With GGA-PBE, we obtain for orthorhombic Nb2CN in Imm2, No. 44 (+1.5% equibiaxial strain in (010)) an electronic density of states near the Fermi level (within about 0.2 eV) of 0.537 states/eV per atom, a Fermi-surface average of v_F of 3.314 10⁵ m/s, a strain energy E_s of 9.984 meV/atom and a mean in-plane stress σ_∥ (positive = tensile) of 9.423 GPa. Calculations on tetragonal Al2FeMn in P4/mmm, No. 123 with GGA-PBEsol yield a lattice parameter a of 2.860 Å, a c-axis lattice parameter of 5.931 Å, a D_calc of 5.640 g cm⁻³, a mean nearest-neighbour (NN) spacing of 2.478 Å, a minimum first-shell distance around Mn of 2.571 Å and a largest Mn–ligand distance in the first coordination shell of 2.965 Å.